Task: estimate the r2SCAN meta-GGA result for CoNa3H6 (Pnma, #62).
Answer: formation energy relative to the convex hull 0.0 meV/atom, E_coh per atom 2.51 eV/atom and ρ 2.11 g/cm^3

Task: estimate the r2SCAN meta-GGA result for Ti6O (P-31m, #162).
Answer: average Bader volume per Ti atom 16.1 Å3 and average Bader volume per O atom 9.7 Å3

Q: What does r2SCAN meta-GGA give for GaAg2KF6 (P21/c, #14)?
A: The 4p-projected electron count per Ga site in the occupied bands is 0.6, the occupied Ga 4p band center relative to the valence band maximum is -4.98 eV, the 2p-projected electron count per F site in the occupied bands is 5.6 and the occupied F 2p band center relative to the valence band maximum is -3.65 eV.

Q: What does r²SCAN+rVV10 shifted to the HSE06 gap give for C5H8FNO2 (P212121)?
A: The direct-transition absorption onset at α = 1 × 10⁴ cm⁻¹ is 7.09 eV, the calculated absorption threshold measured from the band-gap energy is 0.13 eV, the direct-transition absorption onset at α = 10 × 10⁴ cm⁻¹ is 7.75 eV, the direct contribution to the absorption coefficient at 589 nm is 0.00 per μm and the ideal solar cell efficiency η (thickness L = 0.5 μm, direct absorption) is 0.0 %.

Q: What does r2SCAN meta-GGA give for ZrNiGa (P-62m)?
A: The Re(ε) at 633 nm is 11 and the ε″(633 nm) is 34.

Task: estimate the r²SCAN+rVV10 result for C8H8OS2 (P21, #4).
Answer: band-gap shift per unit pressure -121 meV/GPa, calculated dE_g/d ln V 1.54 eV, calculated direct-gap volume deformation potential aV 0.70 eV and bulk modulus 12.7 GPa

Q: What does r²SCAN+rVV10 give for GaIrCaSr (R3m, #160)?
A: The mean Bader effective charge QB of Sr is 1.11 e, the mean Bader effective charge QB of Ca is 0.96 e, the mean Bader effective charge QB of Ir is -2.01 e and the mean Bader effective charge QB of Ga is -0.06 e.

Task: estimate the r²SCAN shifted to the HSE06 gap result for K4PbO4 (P-1).
Answer: principal index of refraction at λ = 589 nm with vibration direction 50° from c 1.79, index of refraction at 9° to the b-axis for a wavelength of 589 nm 1.81 and n (λ = 589 nm, E at 43° to a) 1.85

Q: What does r²SCAN+rVV10 give for Sn2SF2 (C2/m, #12)?
A: The band-gap shift per unit pressure is -178 meV/GPa, the calculated dE_g/d ln V is 3.96 eV, the calculated direct-gap volume deformation potential aV is 3.17 eV and the bulk modulus is 22.3 GPa.

Q: What does r²SCAN+rVV10 give for SnAuBiTe3 (P21/m, #11)?
A: The occupied Sn 5s band center relative to the valence band maximum is -6.15 eV, the 5p-projected electron count per Sn site in the occupied bands is 2.0, the 5s-projected electron count per Te site in the occupied bands is 1.9, the occupied Te 5s band center relative to the valence band maximum is -11.00 eV, the 5p-projected electron count per Te site in the occupied bands is 4.3 and the occupied Te 5p band center relative to the valence band maximum is -2.48 eV.

Task: estimate the r²SCAN+rVV10 shifted to the HSE06 gap result for TcNaCsI6 (P312, #149).
Answer: calculated absorption threshold measured from the band-gap energy 0.04 eV, direct-transition absorption onset at α = 10 × 10⁴ cm⁻¹ 2.34 eV, direct contribution to the absorption coefficient at 589 nm 0.00 per μm and ideal solar cell efficiency η (thickness L = 0.5 μm, direct absorption) 17.3 %

Task: estimate the r2SCAN meta-GGA result for CeTl2Sn (P4/mmm).
Answer: density of states at the Fermi energy including spin-orbit interaction 0.78 per eV per atom